X1-Lu₂SiO₅, point defect Luᵢ by HSE06 => ε(3+/2+) − Ev 4.12 eV, Ec − ε(3+/2+) 2.23 eV, ε(2+/1+) − Ev 5.19 eV, Ec − ε(2+/1+) 1.16 eV, ε(1+/0) − Ev 5.68 eV, Ec − ε(1+/0) 0.67 eV
NaNO (P21/c), Cl on O's site, site 4e at 0.03 0.15 0.86 by r2SCAN with HSE06 band edges => ε(1+/0) − Ev 1.43 eV, Ec − ε(1+/0) 3.46 eV, ε(0/1-) − Ev 2.81 eV, Ec − ε(0/1-) 2.09 eV
Sr4Hf3SnO12 (P-1), interstitial H by HSE06 => ε(1+/1-) − Ev 4.25 eV, Ec − ε(1+/1-) 1.67 eV
InGeS₃ (P-31m), point defect V(Ge) by r2SCAN+rVV10 with HSE06 band edges (remark: further charges may be stable) => ε(2+/1+) − Ev 0.52 eV, Ec − ε(2+/1+) 1.39 eV, ε(1+/0) − Ev 0.78 eV, Ec − ε(1+/0) 1.13 eV, ε(0/2-) − Ev 1.19 eV, Ec − ε(0/2-) 0.72 eV
Mg3P2 (Ia-3), Mg vacancy by r2SCAN with HSE06 band edges (remark: further charges may be stable) => ε(4+/3+) − Ev 0.49 eV, Ec − ε(4+/3+) 1.75 eV, ε(1-/2-) − Ev 1.06 eV, Ec − ε(1-/2-) 1.19 eV
monoclinic HfO₂, Al(Hf)-F(O) associate by PBE0 (remark: the host may rearrange around Al_Hf–F_O(+2)) => ε(2+/1+) − Ev 0.62 eV
4H-SiC, point defect Be(C), Wyckoff site 2a, x = 0, y = 0, z = 0.19 by DD-RSH-CAM (remark: further charges may be stable) => ε(0/1-) − Ev 1.87 eV, Ec − ε(0/1-) 1.49 eV, ε(1-/2-) − Ev 2.40 eV, Ec − ε(1-/2-) 0.96 eV [experiment: SiC (6H, P63mc): defect level above the valence band 0.4 eV (for Be, acceptor, first level, thermal ionisation), defect level above the valence band 320 meV, or 0.32 eV (for Be, acceptor); SiC (phase not stated): defect level above the valence band 0.42 eV (for Be, Hall mobility, acceptor, one of two levels of double acceptor, simplified analysis, Hall measurements)]
SrBi6O4(PO4)4 (P-1), V on Bi's site, site 2i at 0.33 0.13 0.51 by HSE06 => ε(1-/2-) − Ev 4.48 eV, Ec − ε(1-/2-) 0.45 eV
CaOHCl (P6₃mc), point defect N(O) by HSE06 => ε(0/1-) − Ev 3.58 eV, Ec − ε(0/1-) 3.31 eV
H-type La₂Si₂O₇, point defect Hᵢ by DD-RSH-CAM => ε(1+/1-) − Ev 5.55 eV, Ec − ε(1+/1-) 2.98 eV
alpha-PtO₂ (P6₃mc), point defect Ptᵢ by HSE06 => ε(3+/2+) − Ev 0.60 eV, Ec − ε(3+/2+) 2.44 eV, ε(2+/1+) − Ev 1.02 eV, Ec − ε(2+/1+) 2.03 eV, ε(1+/0) − Ev 1.82 eV, Ec − ε(1+/0) 1.22 eV
chalcopyrite SnZnP₂, point defect Mn(Sn) by r2SCAN with HSE06 band edges => ε(1+/0) − Ev 0.03 eV, Ec − ε(1+/0) 1.64 eV, ε(0/1-) − Ev 0.45 eV, Ec − ε(0/1-) 1.22 eV, ε(1-/2-) − Ev 0.91 eV, Ec − ε(1-/2-) 0.77 eV
MgCa₅Te₆ (C2/m), point defect Li(Ca), Wyckoff site 2a, x = 0, y = 0, z = 0 by r2SCAN+rVV10 with HSE06 band edges (remark: further charges may be stable) => ε(0/1-) − Ev 0.16 eV, Ec − ε(0/1-) 2.22 eV
In₂SrSe₄ (Fddd), point defect Se(In), Wyck. 32h, x/a = 0.09, y/b = 0.0, z/c = 0.95 by r2SCAN+rVV10 with HSE06 band edges (remark: further charges may be stable) => ε(3+/1+) − Ev 0.11 eV, Ec − ε(3+/1+) 2.44 eV, ε(1+/0) − Ev 1.01 eV, Ec − ε(1+/0) 1.54 eV, ε(0/1-) − Ev 1.15 eV, Ec − ε(0/1-) 1.40 eV
CaSn(BO3)2 (R-3), interstitial H by r2SCAN with HSE06 band edges => ε(1+/1-) − Ev 4.13 eV, Ec − ε(1+/1-) 1.75 eV
HgCdS2 (Pmn21), Cd vacancy by r2SCAN+rVV10 with HSE06 band edges => ε(2+/0) − Ev 0.53 eV, Ec − ε(2+/0) 0.71 eV, ε(0/2-) − Ev 0.75 eV, Ec − ε(0/2-) 0.49 eV
Cu₂SiSeS₂ (Imm2), point defect N(Se) by HSE06 => ε(0/1-) − Ev 0.06 eV, Ec − ε(0/1-) 1.21 eV
HfOS (P2₁3), point defect Sᵢ by DD-RSH-CAM => ε(2+/0) − Ev 0.91 eV, Ec − ε(2+/0) 3.45 eV, ε(0/2-) − Ev 3.32 eV, Ec − ε(0/2-) 1.04 eV
SrSi7N10 (Pc), S on N's site, site 2a at 0.2 0.16 0.33 by HSE06 => ε(1+/1-) − Ev 3.61 eV, Ec − ε(1+/1-) 1.71 eV
Zr₃Ba₄O₁₀ (I4/mmm), point defect Oᵢ by HSE06 => ε(0/2-) − Ev 2.50 eV, Ec − ε(0/2-) 2.18 eV
monoclinic ZrO₂ (P2₁/c), C(O)-Nb(Zr) associate by r²SCAN (remark: C_O–Nb_Zr(+7) may not be converged; the host may rearrange around C_O–Nb_Zr(+5); C_O–Nb_Zr(+5) may not be converged) => ε(7+/5+) − Ev 1.41 eV
InTaP₂O₁₂S (Cc), point defect Inᵢ by HSE06 => ε(3+/1+) − Ev 1.64 eV, Ec − ε(3+/1+) 3.41 eV
MgO (Fm-3m), O vacancy by HSE06 (remark: further charges may be stable) => ε(2+/1+) − Ev 2.52 eV, Ec − ε(2+/1+) 4.02 eV, ε(1+/0) − Ev 3.77 eV, Ec − ε(1+/0) 2.77 eV
rock-salt ScN (Fm-3m), O on N's site by HSE06 (remark: further charges may be stable) => ε(1+/0) − Ev 0.92 eV, Ec − ε(1+/0) 0.00 eV